Calculations on CaMgBiCl (space group R-3m) with LDA yield an electron effective mass of 0.33 m_e.

With HSE06, we obtain for MoGaOCl4 (space group C2) (remark: doubtful) an electron effective mass of 1.89 m_e.

Calculations on Rb₂CaClI₃ (space group Immm) with PBEsol yield an electron effective mass of 0.34 m_e.

Calculations on BaSr₃AsSe₂I (space group Pm) with r2SCAN yield an electron effective mass of 0.41 m_e.

With LDA, we obtain for Rb2AgBiCl6 (space group Fm-3m) an electron effective mass of 0.35 m_e.

With PBEsol, we obtain for SrP2O6 (space group P-31m) an electron effective mass of 0.51 m_e.

With r2SCAN, we obtain for RbAlGeBr₆ (space group P312) an electron effective mass of 0.71 m_e.

Calculations on LiRbTe (space group F-43m) with WC yield an electron effective mass of 0.27 m_e.